Simulation summary

DFT (PBEsol) predicts that randomly placed Mo atoms on Al sites in CuAl2 in I4/mcm (11.9 per 100 lattice sites, or 18% of the Al sites) (remark: a cell changed shape, which a film might not allow) has a typical nearest-neighbour Mo–Mo separation of 2.70 Å, a typical interatomic distance from molybdenum to the closest copper atom of 2.64 Å, a typical interatomic distance from molybdenum to the closest aluminum atom of 2.63 Å, a typical nearest-neighbour Cu–Cu separation of 2.37 Å, a typical interatomic distance from copper to the closest aluminum atom of 2.46 Å and a typical nearest-neighbour Al–Al separation of 2.73 Å.